Simulation summary

[transition-state theory on r2SCAN+rVV10 (no better than guessing on published processes)] Cu2O(100) with 5.6 bridging OH per nm² (a model of copper's native oxide) versus amorphous SiO2 with 4.1 OH per nm², initial uptake of tricarbonyl(trimethylenemethane)ruthenium after the inhibitor butanethiol (100 Pa; a full layer wherever it stays), precursor at 10 Pa (remark: this method missed its lab check on sticking probabilities; first steps on ideal surfaces, not a film's selectivity; one patch of a glass that a learned potential made; the reference surface relaxed to a lower form; the slab has a lower form; this approach missed its lab check on selectivity; uptake on oxidised Cu may be too low): log10 of the uptake rate on oxidised Cu over that on SiO2 at 150 °C = -64.8